First-principles data

Formula & Symmetry & System & Theory & Remark & Result \\
\hline
cubic indium oxide & - & Li dopant on an In site, on the In site with 6 O neighbours at a mean 2.19 Å, net spin 1 μB at charge -1 and 0 μB at charge -2 & HISS & one charge is never the lowest (negative U); such barriers missed their lab check, and real ones can be far lower & classical capture barrier from the configuration-coordinate curves (electron capture at charge -1) 0.02 eV; Marcus capture barrier (electron capture at charge -1) 0.02 eV \\
IGZO (InGaZnO$_4$) & No. 10 & vacancy–Si defect pair (V$_{\mathrm{O}}$–Si$_{\mathrm{Ga}}$), with its cations ordered, on the O site with 1 Ga + 3 In neighbours at a mean 2.15 Å, net spin 0 μB at charge +3 and 1 μB at charge +2 & DD-r2SCAN & one charge is never the lowest (negative U); the pair isn't bound at some charges; such barriers missed their lab check, and real ones can be far lower & classical capture barrier from the configuration-coordinate curves (hole capture at charge +2) 1.18 eV \\